Simulation summary

With DFT-r2SCAN, we obtain for the Hg(i)^× defect in orthorhombic BaHgSnS4 [Ama2, No. 40] (28-atom cell, μi = μi(pure element)) (remark: doubtful: the cells may differ in a second way, such as a distortion that only some of them made, so their differences needn't come from the stated change) an E_f of 0.54 eV.

Calculations on a neutral As vacancy (site 1 of 2) in Ga4AsSb3 [Cm] (32-atom cell, from the pure elements) with PET-MAD-S 1.6+D3(BJ) (machine-learned potential) yield an E_f of 3.54 eV.

With MACE-MPA-0 (machine-learned potential), we obtain for the V(Sn)^× defect in trigonal TaSn2 [P3_112, No. 151] (in the tantalum-rich limit, using a cell of 27 atoms) an E_f of 1.06 eV.

With DFT-HSE06, we obtain for the V(Sb)^× defect in monoclinic Al5As4Sb [Cm, No. 8] (50-atom cell, μi = μi(pure element)) (remark: doubtful: it includes the strain energy of another functional's geometry) an E_f of 3.27 eV.

Calculations on the Ru(Ir)^× defect in orthorhombic RuIrO4 [Cmmm, No. 65] (24-atom cell, μi = μi(pure element)) with DFT-PBEsol yield an E_f of -0.71 eV.

With r²SCAN+SOC, we obtain for a neutral Ca-on-Pd antisite (site 2 of 2) in CaYPd6 [P-6m2] (24-atom cell, from the pure elements) an E_f of -0.08 eV.

Calculations on the As(In)^× defect (site 1 of 4) in rhombohedral In4GaAsSb4 [R3m, No. 160] (30-atom cell, μi = μi(pure element)) with DFT-PBEsol yield an E_f of 1.25 eV.

With rev-vdW-DF2, we obtain for a neutral Rh-on-Al antisite in Ti2RhPtCu2Al2 [P-4m2] (32-atom cell, from the pure elements) (remark: doubtful: it includes the strain energy of another functional's geometry) an E_f of 1.25 eV.